First-principles data

r²SCAN predicts that trigonal Mg3NiAlMo6N12 in P312 (remark: the magnetic order is undecided) has a largest atomic moment of 1.48 μB, a magnetisation of 0.10 T, a size of the spin polarisation at Fermi level of 2 % and a lead of parallel spins over the best other order of 0.0 meV per magnetic atom. r2SCAN+rVV10 predicts that PtTiF7 in P2/c has a volume of 13.3 Å³/atom. r²SCAN predicts that trigonal Zn3In2O4 in P-3m1 (spin-restricted) has a formation energy of -1.37 eV/atom. r²SCAN gives the (1 1 1) surface of cubic Ba2ZrPoO6 in Fm-3m (remark: perhaps lowered by a distortion) a surface energy of 1.07 J/m2.